First-principles data

formula & space group & case & functional & result \\
\hline
Ca$_2$Zr$_7$O$_{16}$(0001) & R-3, no. 148 & 3 O termination above 3 Zr, from the bulk band edges & HSE & ionisation energy 7.2 eV \\
ZnGa$_2$O$_4$ (zinc gallate) & Imma, no. 74 & N$_{O}$, most favourable growth environment for this defect, position 8i, (x, y, z) = (0.24, 0.25, 1.0) & r2SCAN with HSE06 band edges & charge-state 0 formation energy (E$_F$ at the VB maximum) 2.27 eV; charge-state -1 formation energy (E$_F$ at the VB maximum) 4.09 eV \\